Relaxed structures from a DFT study of the aqueous cleavage of the Si-O bond of SiF3-OSiH3 (a cluster model of SiO2) by acid hydrolysis with H3O⁺; no further explicit waters

They can include metastable forms and fragments. Learned potentials proposed many of the starting structures.

The reactants' complex (3 F, 6 H, 2 O and 2 Si atoms, charge +1, singlet), relaxed in B3LYP-D4 in a continuum of water:
13
pbc="F F F"
F -0.134 2.001 2.341
Si 0.468 0.705 1.666
F 1.471 0.059 2.703
F 1.362 1.215 0.441
O -0.637 -0.299 1.187
Si -1.634 -1.253 0.25
O 1.428 0.416 -2.206
H -3.006 -0.723 0.375
H -1.54 -2.634 0.766
H -1.152 -1.168 -1.147
H 0.702 -0.242 -2.281
H 1.439 0.763 -1.279
H 1.232 1.16 -2.817

The products' complex (3 F, 6 H, 2 O and 2 Si atoms, charge +1, singlet), relaxed in B3LYP-D4 in a continuum of water:
13
pbc="F F F"
F -3.424 -0.803 1.276
Si -1.943 -1.23 0.939
F -1.88 -1.713 -0.56
F -1.573 -2.438 1.884
O 0.53 1.041 -0.788
Si 2.207 0.619 -1.098
O -0.901 -0.004 1.072
H 3.036 1.562 -0.327
H 2.261 -0.765 -0.604
H 2.35 0.767 -2.554
H 0.109 1.864 -1.109
H -0.035 0.631 -0.04
H -0.735 0.467 1.909

An intermediate (3 F, 6 H, 2 O and 2 Si atoms, charge +1, singlet), relaxed in B3LYP-D4 in a continuum of water:
13
pbc="F F F"
F 0.575 -1.899 -0.483
Si -0.304 -0.58 -0.616
F 0.392 0.803 -1.008
F -1.877 -0.624 -0.388
O -0.013 -0.163 1.137
Si 0.692 1.291 1.835
O -0.594 -1.008 -2.379
H 0.604 1.019 3.279
H 2.071 1.36 1.328
H -0.157 2.406 1.387
H -1.237 -0.502 -2.914
H 0.15 -1.263 -2.959
H -0.301 -0.841 1.783
